First-principles data

DFT-r2SCAN predicts that tetragonal Ba2CaWO6 (space group I4/m) has an electron density of states mass of 1.8 m_e, an effective density of conduction states at 300 K of 6.2e+19 per cm³, a distance to the next conduction band of 0.87 eV, a hole mass of 3.1 m_e, a hole density of states mass of 9.8 m_e and an effective density of valence states at 300 K of 7.7e+20 per cm³.

r²SCAN+SOC predicts that cubic TaMoCo4 (space group F-43m) has an orbital moments (spins along a, Ta) of 0.002 μB, an orbital moments (spins along a, Mo) of -0.019 μB and an orbital moments (spins along a, Co) of 0.100 μB.

DFT-r2SCAN gives trigonal SrCaAu2Ge2 (space group P-3m1) a colour CIELAB (L*) of 75, a colour CIELAB (a*) of 4, a colour CIELAB (b*) of -3 and a colour CIELAB (C*) of 5.

r²SCAN+rVV10 predicts that tetragonal Rb2IrBr2Cl4 (space group I4/mmm) has an energy of formation of -1.38 eV per atom.

DFT-HSE06 gives monoclinic NaHgF4 (space group C2/m) a calculated least direct gap of 2.32 eV and a calculated band gap with spin-orbit coupling of 2.11 eV.

DFT-r2SCAN predicts that orthorhombic ZrAgGaAl (space group Pmmm) has a field gradient Vzz (Ga) of 9.37 ×10²¹ V/m², a field gradient's asymmetry (Ga) of 0.15, a quadrupole coupling size (Ga) of 38.7 MHz, a highest NQR line (Ga) of 19.4 MHz, a field gradient Vzz (Al) of 2.86 ×10²¹ V/m² and a field gradient's asymmetry (Al) of 0.39.

DFT-r2SCAN gives Ag2Ga7 (space group P-31m) a resistivity times mean free path along worst axis of 9.90 ×10⁻¹⁶ Ω m².

r²SCAN+rVV10 predicts that Rb6PbCl8 (space group R-3) has an electrons per atom (filled shells, Rb 4p) of 6.0, a band centre from the valence band top (filled shells, Rb 4p) of -8.98 eV, an electrons per atom (filled shells, Pb 6s) of 1.9, a band centre from the valence band top (filled shells, Pb 6s) of -5.67 eV, an electrons per atom (filled shells, Pb 6p) of 1.3 and an electrons per atom (filled shells, Cl 3p) of 5.7.

DFT-r2SCAN gives monoclinic Ni6Si5 (space group P21/m) a states at the Fermi level per eV per atom of its element (Ni 3d) of 0.15 and a states at the Fermi level per eV per atom of its element (Si 3p) of 0.12.

DFT-r2SCAN predicts that Tl3Cr2HfS6 (space group C2/m) has a site moments (Cr) of 2.80 μB.

DFT-r2SCAN predicts that tetragonal Y5Ru4Ga (space group P4/mmm) has a field gradient Vzz (Ga) of -1.27 ×10²¹ V/m², a field gradient's asymmetry (Ga) of 0.00, a quadrupole coupling size (Ga) of 5.25 MHz and a highest NQR line (Ga) of 2.62 MHz.

r²SCAN+rVV10 predicts that monoclinic C6H4N2O7 (space group P21) has a mean Bader basin volume (C) of 8.3 Å³, a mean Bader basin volume (H) of 2.5 Å³, a mean Bader basin volume (O) of 14.5 Å³ and a mean Bader basin volume (N) of 7.0 Å³.

DFT-r2SCAN gives hexagonal LaNi3PdB (space group P6/mmm) a field gradient Vzz (Ni) of 3.95 ×10²¹ V/m², a field gradient's asymmetry (Ni) of 0.51, a quadrupole coupling size (Ni) of 15.5 MHz, a highest NQR line (Ni) of 8.07 MHz, a field gradient Vzz (Pd) of -8.63 ×10²¹ V/m² and a field gradient's asymmetry (Pd) of 0.00.

r²SCAN+rVV10 predicts that triclinic C38H20N4O2 (space group P-1) has a distance to the next valence band of 0.00 eV.

DFT-r2SCAN predicts that MnV4S8 (space group P63/mmc) has an electrons per atom (filled shells, Mn 3d) of 5.3, a band centre from the valence band top (filled shells, Mn 3d) of -3.19 eV, an electrons per atom (filled shells, V 3d) of 3.9, a band centre from the valence band top (filled shells, V 3d) of -2.34 eV, an electrons per atom (filled shells, S 3p) of 4.5 and a band centre from the valence band top (filled shells, S 3p) of -3.59 eV.

DFT-HSE06 gives trigonal KCaErCl6 (space group P-31c) (remark: 4f levels left out) a calculated least direct gap of 6.97 eV.